The neutral point defect Va$_{Pd}$ (site 2 of 3) in tetragonal Ca$_2$Pd$_4$Ga$_3$Sb (space group P$\bar{4}$m2, no. 115) (30 atoms/cell) was studied in HSE06, where its density of states within about 0.4 eV of the Fermi level equals 0.352 states/eV per atom.
orthorhombic Eu$_2$Mg$_4$SiGe$_3$ (space group Amm2, no. 38) was studied in PBEsol, where its density of states within about 0.4 eV of the Fermi level equals 1.314 states/eV per atom, its spin polarisation near the Fermi level equals 71.89 %, its largest spin moment on one atom equals 6.557 μB and its energy of mixing from EuMg2Ge2 and EuMg2Si2 in the I4/mmm structure equals 1.538 meV/atom.
Within r²SCAN, the point defect Pd$_{Rh}$ (next to 11 Nb and 3 Rh) in orthorhombic Nb$_{13}$Rh$_3$ (space group Amm2, no. 38) (substituted fraction x = 1/6) is found to have a density of states within about 0.4 eV of the Fermi level of 0.817 states/eV per atom.
PtSe2 (space group C2/m) was studied in rev-vdW-DF2, where its density of states within about 0.4 eV of the Fermi level equals 0.251 states/eV per atom.
Ag8CuSn2 (space group C2/m) was studied in SG4, where its density of states within about 0.4 eV of the Fermi level equals 0.286 states/eV per atom.
tetragonal ScTiCu$_4$Al$_2$ (space group I4$_1$/amd, no. 141) was studied in SG4, where its density of states within about 0.4 eV of the Fermi level equals 0.322 states/eV per atom.
Within HSE06, a neutral Nb vacancy (site 1 of 2) in TaNb3Mo4 (space group Pmmm) (32-atom cell) is found to have a density of states within about 0.4 eV of the Fermi level of 0.640 states/eV per atom.
The (010) surface of AuSb (space group Pnma) (7.6 Å film) was studied in MS-PBEl, where its density of states within about 0.4 eV of the Fermi level equals 0.417 states/eV per atom.